We ran hybrid DFT (HSE06) on Ga₂GeSi₂Te₃ in R3m and found that its calculated VBM–CBM gap is 0.61 eV.

When Mn2Al in I4/mmm is calculated with DFT (r2SCAN), the G is 76 GPa and the Young's modulus is 176 GPa.

We ran r2SCAN+rVV10 on Bi₂IrO₅ in P2/c and found that its cell volume per atom is 14.8 A^3/atom.

When Ti3NbAs2 in Pmm2 is calculated with DFT (r2SCAN), the net spin moment is 0.00 μB per atom.

When LaPO₄ in I4₁/a is calculated with DFT (r2SCAN), the net spin moment is 0.00 μB per atom.

We ran DFT (r2SCAN) on Hf₅MnSb₃ in P6₃/mcm and found that its cell volume per atom is 20.3 A^3/atom.

We ran DFT (r2SCAN) on ScHf2N in P3m1 (remark: the magnetic order is undecided) and found that its net spin moment is 0.01 μB per atom.

When Cu2Cd3O5 in C2/c (double counting: following, kelvin: 600) is calculated with r2SCAN+DMFT at 600 K, the proportion of states on the magnetic ions at the poorer edge of the DMFT band gap, defined as 0 if the gap is absent or set by a broad band is 0.00 %.

We ran DFT (r2SCAN) on NbV₅Zn₂ in P4̄m2 (remark: the magnetic order is undecided) and found that its net spin moment is 0.00 μB per atom.

When MgCoC in P63/mmc is calculated with DFT (r2SCAN), the calculated VBM–CBM gap is 0.00 eV.

When Sr₃Nb₂CS₄ in P312 is calculated with DFT (r2SCAN), the cell volume per atom is 21.7 A^3/atom.

We ran DFT (r2SCAN) on AgCu₃Ni₂Ge₂S₈ in P2 and found that its highest magnetic moment on any atom is 1.27 Bohr magnetons, its saturation magnetization is 0.00 T, its spin polarization ratio at the Fermi energy (absolute value) is 0.00 % and its energy advantage of parallel spin alignment over the best alternative arrangement is -23.6 meV per magnetic atom.

We ran DFT (r2SCAN) on BeGe2Sb2 in C2/m and found that its net spin moment is 0.00 μB per atom.

When Ag2O3 in Fdd2 is calculated with DFT (r2SCAN), the ρ_calc is 7.00 g/cm³ and the atomisation energy per atom is 2.90 eV atom⁻¹. Experimentally, it has a density of 7.084 g/cm³.

We ran PBEsol+DMFT at 600 K with a fixed double counting on MnSn3 in P-1 and found that its proportion of states on the magnetic ions at the poorer edge of the DMFT band gap, defined as 0 if the gap is absent or set by a broad band is 0.00 % and its DMFT lasting moment m averaged over the Mn sites is 3.18 Bohr magnetons.

We ran DFT (r2SCAN) on PtGaSi₂ in Cmcm and found that its ΔEf is -0.40 eV atom⁻¹.